## monoclinic MgZnO2 [No. 8], at 12 GPa
GGA-PBEsol results
volume: 10.9 Å³ per atom

## monoclinic Al8P3As5 [No. 6]
PET-OMat-S (machine-learned potential) results
elastic Debye temperature: 426.9 K

## rhombohedral LuWAs3 [No. 167], at 4 GPa
WC results
density of states within about 0.2 eV of the Fermi level: 0.642 states/eV per atom

## trigonal Si8C7Ge [No. 156]
rev-vdW-DF2 results
volume: 11.9 Å³ per atom